Calculated properties

We ran r2SCAN+rVV10 on one Ag adatom on a free-standing one-layer h-BN sheet with a single B vacancy whose 3 rim atoms are O in place of the host atoms (at the relaxed adatom position) and found that its Bader charge on the Ag atom is 0.02 e, its Hirshfeld moment on Ag is 0.83 μ_B, its net spin magnetization is 1 μ_B and its shortest Ag–O interatomic distance is 2.76 angstrom.